{"formula": "Co1 Fe1 La2 O6", "sg": "P1̄, No. 2", "case": "under uniaxial strain of +4.5% in the [100] direction", "xc": "PBEsol", "largest O–ligand distance in the first coordination shell [Å]": 2.003, "average Poisson strain [%]": -1.227}